With r2SCAN, we obtain for Zr<sub>4</sub>MoC<sub>5</sub> [R-3m] an optical reflectivity R at 450 nm of 41 %, an optical reflectivity R at 550 nm of 40 %, an optical reflectivity R at 633 nm of 44 % and an optical reflectivity R at 650 nm of 44 %.
Calculations on Sc<sub>2</sub>VB<sub>6</sub> [P6/mmm] with r2SCAN yield an optical reflectivity R at 450 nm of 44 %, an optical reflectivity R at 550 nm of 48 %, an optical reflectivity R at 633 nm of 49 % and an optical reflectivity R at 650 nm of 49 %.